Simulation summary

r²SCAN gives TlSi3BO8 [P-1] a B 2p orbital occupancy per atom of 1.1, a mean energy of the filled boron 2p states measured from the valence band edge of -5.65 eV, an O 2p orbital occupancy per atom of 5.1 and a mean energy of the filled oxygen 2p states measured from the valence band edge of -3.24 eV.
r2SCAN+rVV10 gives C11H12N4O8Zn2 [P-1] a N 2p orbital occupancy per atom of 3.5, a mean energy of the filled nitrogen 2p states measured from the valence band edge of -5.24 eV, a H 1s orbital occupancy per atom of 0.6 and a mean energy of the filled hydrogen 1s states measured from the valence band edge of -6.08 eV.
r2SCAN+rVV10 predicts that ZnMnTeSe [R3m] has a Zn 3d orbital occupancy per atom of 10, a mean energy of the filled zinc 3d states measured from the valence band edge of -6.77 eV, a Mn 3d orbital occupancy per atom of 5.3, a mean energy of the filled manganese 3d states measured from the valence band edge of -3.02 eV, a Te 5s orbital occupancy per atom of 1.9 and a mean energy of the filled tellurium 5s states measured from the valence band edge of -11.03 eV.
r2SCAN+U+rVV10 gives Na2MnSnCl6 [R3] a Mn 3d orbital occupancy per atom of 5.2, a mean energy of the filled manganese 3d states measured from the valence band edge of -3.29 eV, a Sn 5s orbital occupancy per atom of 1.9, a mean energy of the filled tin 5s states measured from the valence band edge of -4.60 eV, a Sn 5p orbital occupancy per atom of 1.3 and a Cl 3p orbital occupancy per atom of 5.6.
r²SCAN predicts that Cu2InSe2S [Cc] has a Cu 3d orbital occupancy per atom of 9.6, a copper 3d band centre (filled states only, Fermi level at zero) of -2.17 eV, an In 5s orbital occupancy per atom of 1.0, an indium 5s band centre (filled states only, Fermi level at zero) of -6.42 eV, an In 5p orbital occupancy per atom of 1.6 and a Se 4p orbital occupancy per atom of 4.7.
r²SCAN gives RbTaSi3O9 [P-6c2] an O 2p orbital occupancy per atom of 5.1 and a mean energy of the filled oxygen 2p states measured from the valence band edge of -2.73 eV.
r²SCAN predicts that Hf5Zr5Sb6 [Amm2] has a Sb 5p orbital occupancy per atom of 3.5 and an antimony 5p band centre (filled states only, Fermi level at zero) of -4.17 eV.
r²SCAN predicts that RbAgIrF6 [C2] has a Rb 4p orbital occupancy per atom of 6.0, a mean energy of the filled rubidium 4p states measured from the valence band edge of -9.32 eV, an Ag 4d orbital occupancy per atom of 9.9, a mean energy of the filled silver 4d states measured from the valence band edge of -1.25 eV, an Ir 5d orbital occupancy per atom of 6.4 and a mean energy of the filled iridium 5d states measured from the valence band edge of -3.24 eV.
r²SCAN predicts that Ti4NiAg [P4/mmm] has a Ti 3d orbital occupancy per atom of 2.9, a titanium 3d band centre (filled states only, Fermi level at zero) of -1.47 eV, a Ni 3d orbital occupancy per atom of 8.8, a nickel 3d band centre (filled states only, Fermi level at zero) of -2.61 eV, an Ag 4d orbital occupancy per atom of 9.7 and a silver 4d band centre (filled states only, Fermi level at zero) of -5.38 eV.
r²SCAN predicts that TiNiB [Cmcm] has a Ti 3d orbital occupancy per atom of 2.9, a titanium 3d band centre (filled states only, Fermi level at zero) of -2.45 eV, a Ni 3d orbital occupancy per atom of 8.8, a nickel 3d band centre (filled states only, Fermi level at zero) of -1.95 eV, a B 2p orbital occupancy per atom of 2.7 and a boron 2p band centre (filled states only, Fermi level at zero) of -4.06 eV.
r²SCAN gives Ce2(CN2)NCl [Cmmm] a N 2p orbital occupancy per atom of 3.8, a mean energy of the filled nitrogen 2p states measured from the valence band edge of -4.91 eV, a Cl 3p orbital occupancy per atom of 5.5 and a mean energy of the filled chlorine 3p states measured from the valence band edge of -5.52 eV.
r²SCAN predicts that Sc6InBi [P4/mmm] has a Bi 6s orbital occupancy per atom of 1.7, a bismuth 6s band centre (filled states only, Fermi level at zero) of -11.82 eV, a Bi 6p orbital occupancy per atom of 4.0 and a bismuth 6p band centre (filled states only, Fermi level at zero) of -3.57 eV.
r²SCAN predicts that BaZnZr2N4 [Cmcm] has a Ba 5p orbital occupancy per atom of 5.9, a mean energy of the filled barium 5p states measured from the valence band edge of -11.82 eV, a Zn 3d orbital occupancy per atom of 9.9, a mean energy of the filled zinc 3d states measured from the valence band edge of -6.46 eV, a Zr 4d orbital occupancy per atom of 2.1 and a mean energy of the filled zirconium 4d states measured from the valence band edge of -3.03 eV.
r²SCAN gives Sc6MnRu5 [Immm] a Sc 3d orbital occupancy per atom of 1.8, a scandium 3d band centre (filled states only, Fermi level at zero) of -1.85 eV, a Mn 3d orbital occupancy per atom of 5.5, a manganese 3d band centre (filled states only, Fermi level at zero) of -3.26 eV, a Ru 4d orbital occupancy per atom of 7.6 and a ruthenium 4d band centre (filled states only, Fermi level at zero) of -1.78 eV.
r2SCAN+U gives erythrosiderite (K2FeCl5·H2O) a K 3p orbital occupancy per atom of 6.0, a mean energy of the filled potassium 3p states measured from the valence band edge of -11.47 eV, a Fe 3d orbital occupancy per atom of 5.7, a mean energy of the filled iron 3d states measured from the valence band edge of -5.71 eV, an O 2p orbital occupancy per atom of 5.0 and a mean energy of the filled oxygen 2p states measured from the valence band edge of -4.83 eV.
r2SCAN+U predicts that RbNpF6 [R-3] has a Rb 4p orbital occupancy per atom of 6.0, a mean energy of the filled rubidium 4p states measured from the valence band edge of -8.10 eV, a Np 6d orbital occupancy per atom of 1.3, a mean energy of the filled neptunium 6d states measured from the valence band edge of -4.22 eV, a Np 5f orbital occupancy per atom of 3.4 and a mean energy of the filled neptunium 5f states measured from the valence band edge of -1.83 eV.
r2SCAN+rVV10 gives Cs2SrU3Se8 [R3m] a Cs 5p orbital occupancy per atom of 6.0, a mean energy of the filled cesium 5p states measured from the valence band edge of -9.02 eV, a U 6d orbital occupancy per atom of 2.3, a U 5f orbital occupancy per atom of 2.9, a mean energy of the filled uranium 5f states measured from the valence band edge of -0.87 eV and a Se 4p orbital occupancy per atom of 4.6.
r²SCAN predicts that La2MgInN [P4/mmm] has an In 5p orbital occupancy per atom of 2.5, an indium 5p band centre (filled states only, Fermi level at zero) of -1.13 eV, a N 2p orbital occupancy per atom of 4.2 and a nitrogen 2p band centre (filled states only, Fermi level at zero) of -3.11 eV.
r²SCAN predicts that Ta2Nb5Ru [Pbam] has a Ta 5d orbital occupancy per atom of 3.9, a tantalum 5d band centre (filled states only, Fermi level at zero) of -1.96 eV, a Nb 4d orbital occupancy per atom of 4.2, a niobium 4d band centre (filled states only, Fermi level at zero) of -1.84 eV, a Ru 4d orbital occupancy per atom of 7.2 and a ruthenium 4d band centre (filled states only, Fermi level at zero) of -2.80 eV.
r2SCAN+U gives Ba2ScMoO6 [I4/mmm] an O 2p orbital occupancy per atom of 5.0 and a mean energy of the filled oxygen 2p states measured from the valence band edge of -3.45 eV.
r2SCAN+rVV10 predicts that C15H5BBr6F2N2 [C2/c] has a N 2p orbital occupancy per atom of 3.5, a mean energy of the filled nitrogen 2p states measured from the valence band edge of -6.11 eV, a Br 4p orbital occupancy per atom of 4.9, a mean energy of the filled bromine 4p states measured from the valence band edge of -3.08 eV, a F 2p orbital occupancy per atom of 5.5 and a mean energy of the filled fluorine 2p states measured from the valence band edge of -5.00 eV.
r²SCAN gives Bi6TiV2O16 [C2] a Bi 6s orbital occupancy per atom of 1.8, a mean energy of the filled bismuth 6s states measured from the valence band edge of -7.97 eV, a Bi 6p orbital occupancy per atom of 1.3, a mean energy of the filled bismuth 6p states measured from the valence band edge of -3.38 eV, a Ti 3d orbital occupancy per atom of 1.9 and a mean energy of the filled titanium 3d states measured from the valence band edge of -3.40 eV.
r²SCAN gives Ba4PtAg3 [Pmm2] a Ba 5p orbital occupancy per atom of 6.0, a barium 5p band centre (filled states only, Fermi level at zero) of -14.33 eV, a Pt 5d orbital occupancy per atom of 9.5, a platinum 5d band centre (filled states only, Fermi level at zero) of -2.56 eV, an Ag 4d orbital occupancy per atom of 9.9 and a silver 4d band centre (filled states only, Fermi level at zero) of -5.03 eV.
r²SCAN gives La2RuCuZn [P21/m] a Cu 3d orbital occupancy per atom of 9.7, a copper 3d band centre (filled states only, Fermi level at zero) of -3.17 eV, a Zn 3d orbital occupancy per atom of 10 and a zinc 3d band centre (filled states only, Fermi level at zero) of -7.40 eV.
r²SCAN predicts that Sc2GaAl [Pmma] has a Sc 3d orbital occupancy per atom of 2.0, a scandium 3d band centre (filled states only, Fermi level at zero) of -1.96 eV, a Ga 4s orbital occupancy per atom of 1.2, a gallium 4s band centre (filled states only, Fermi level at zero) of -6.82 eV, a Ga 4p orbital occupancy per atom of 2.4 and a gallium 4p band centre (filled states only, Fermi level at zero) of -2.73 eV.
r²SCAN gives NiGaGe [R-3m] a Ge 4s orbital occupancy per atom of 1.4, a germanium 4s band centre (filled states only, Fermi level at zero) of -8.94 eV, a Ge 4p orbital occupancy per atom of 2.7 and a germanium 4p band centre (filled states only, Fermi level at zero) of -4.03 eV.
r2SCAN+rVV10 gives LaBi5 [Cmmm] a La 5d orbital occupancy per atom of 2.2, a La 4f orbital occupancy per atom of 0.2, a lanthanum 4f band centre (filled states only, Fermi level at zero) of -1.17 eV, a Bi 6s orbital occupancy per atom of 1.9, a bismuth 6s band centre (filled states only, Fermi level at zero) of -10.91 eV and a Bi 6p orbital occupancy per atom of 3.1.
r2SCAN+rVV10 predicts that ZnSb2H4F16 [P-1] has a Zn 3d orbital occupancy per atom of 10, a mean energy of the filled zinc 3d states measured from the valence band edge of -2.26 eV, a Sb 5s orbital occupancy per atom of 0.6, a mean energy of the filled antimony 5s states measured from the valence band edge of -7.13 eV, a Sb 5p orbital occupancy per atom of 0.8 and a mean energy of the filled antimony 5p states measured from the valence band edge of -3.74 eV.
r2SCAN+rVV10 predicts that C9H8OS [P212121] has a S 3p orbital occupancy per atom of 2.8 and a mean energy of the filled sulfur 3p states measured from the valence band edge of -4.75 eV.
r²SCAN gives Sc4MgCuGa2 [R-3m] a Sc 3d orbital occupancy per atom of 1.9, a scandium 3d band centre (filled states only, Fermi level at zero) of -1.74 eV, a Cu 3d orbital occupancy per atom of 9.7, a copper 3d band centre (filled states only, Fermi level at zero) of -3.37 eV, a Ga 4s orbital occupancy per atom of 1.3 and a gallium 4s band centre (filled states only, Fermi level at zero) of -6.69 eV.
r²SCAN predicts that ZrV2Ga4 [I4/mmm] has a Ga 4p orbital occupancy per atom of 2.3 and a gallium 4p band centre (filled states only, Fermi level at zero) of -3.73 eV.
r²SCAN gives La3Ag2In [P4/mmm] a La 5d orbital occupancy per atom of 2.2, a lanthanum 5d band centre (filled states only, Fermi level at zero) of -1.76 eV, a La 4f orbital occupancy per atom of 0.1, a lanthanum 4f band centre (filled states only, Fermi level at zero) of -1.32 eV, an Ag 4d orbital occupancy per atom of 9.7 and a silver 4d band centre (filled states only, Fermi level at zero) of -5.10 eV.